With MS2, we obtain for orthorhombic Ni2In in Cmcm (uniaxial strain ∥ [100]: +3%, transverse dimensions constant) a density of electronic states g(E) within roughly 0.2 eV on either side of the Fermi level of 0.786 states/eV per atom.